Simulation summary

Crystal & Symmetry & System & Functional & Result \\
\hline
ordered Sn0.5Ge0.5 & R-3m, no. 166 & ε_biax = +1% in the (0001) plane & r2SCAN & V/N 29.6 Å³/atom \\
ordered Mg0.5Hg0.5Se & Pm, no. 6 & - & PBEsol & V/N 27.5 Å³/atom \\
RbKPtI6 & F-43m, no. 216 & - & PBEsol & min. optical phonon freq. at Γ (imag. as negative) -27.13 cm-1 \\
Hf2TaNbC4 & Imma, no. 74 & Imma-type order, 62% pairs of dissimilar atoms & PBEsol & D(E) averaged from about 0.4 eV below to about 0.4 eV above EF 0.280 states/eV per atom; total-energy difference E − E(ordered P2/m) 11.50 meV atom⁻¹ \\
PbGeTi2O6 & I4mm, no. 107 & -3% biaxial strain in (001), no Poisson relaxation & PBE+rVV10L & hole conductivity effective mass (directional harmonic mean) 0.710 mₑ \\
Rb2MnTe2 & Ibam, no. 72 & ε_biax = -2.25% in the (001) plane & PBEsol+U & highest spin moment of any atom 4.496 μB \\
CuIn4AuSn4 & C2, no. 5 & - & PBE+D3 & computed band gap Eg 0.00 eV \\
Cd5S2Se2Te & I-4m2, no. 119 & ε_biax = -0.75% in the (100) plane & LDA & E_strain 0.806 meV atom⁻¹; mean biaxial stress (tension positive) -0.633 GPa \\